Compound & Space group & Method & Remark & Magnetic moment per atom [μ_B/atom] \\
\hline
monoclinic SrMn$_2$PtTe$_6$ & #6 & r2SCAN & - & 0.0 \\
TlCuFe2Se2S2 & C2/m & r2SCAN & - & 0.0 \\
rhombohedral BeSiO$_3$ & #167 & r2SCAN & - & 0.0 \\
LiMnTe2 & I-42d & r2SCAN & - & 1.0 \\
monoclinic AgCu$_3$Ni$_2$Ge$_2$S$_8$ & #3 & r2SCAN & - & 0.0 \\
Cu3SF & R32 & r2SCAN+rVV10 & - & 0.0 \\
tetragonal KCo$_2$Ge$_2$ & #139 & r2SCAN & - & 0.0 \\
trigonal HoMnPS & #164 & r2SCAN+rVV10 & 4f moments left out & 0.0 \\
orthorhombic ZnSnSiO$_5$ & #58 & r2SCAN+rVV10 & - & 0.0 \\
cubic CoPd$_3$Cu$_4$ & #229 & r2SCAN & the magnetic order is undecided & 0.0 \\
monoclinic BiInWSe$_5$ & #12 & r2SCAN+rVV10 & - & 0.0 \\
hexagonal RbNbO$_3$ & #194 & r2SCAN & - & 0.0 \\
rhombohedral S & #148 & r2SCAN+D4 & - & 0.0 \\
orthorhombic CuGaSi$_2$ & #44 & r2SCAN & - & 0.0 \\
trigonal Rh$_2$SbTe$_6$ & #162 & r2SCAN & - & 0.0 \\
triclinic Y$_{12}$Cu$_{11}$WO$_{28}$ & #1 & r2SCAN+U & the magnetic order is undecided & 0.0 \\
monoclinic CrHf$_3$N$_5$ & #12 & r2SCAN & - & 0.0 \\
cubic Pb$_3$YBiSe$_3$ & #221 & r2SCAN+rVV10 & - & 0.0 \\
monoclinic Cu$_2$O(SeO$_4$) & #12 & r2SCAN+rVV10 & - & 0.0 \\
rhombohedral ZrB$_8$ & #166 & r2SCAN & - & 0.0 \\
triclinic CaCoCrWSe$_6$ & #1 & r2SCAN & the magnetic order is undecided & 0.1 \\
orthorhombic B$_4$O$_3$N$_2$ & #43 & r2SCAN & - & 0.0 \\
tetragonal Pb$_3$TiO$_4$ & #130 & r2SCAN+U+rVV10 & - & 0.0 \\
tetragonal HfFe$_4$Ge$_2$ & #136 & r2SCAN & - & 1.4 \\